Calculated properties

- Sc2ZrP3 (space group Pnma): r2SCAN reflectance (450 nm) 41 %, reflectance (550 nm) 37 %, reflectance (633 nm) 34 %, reflectance (650 nm) 34 %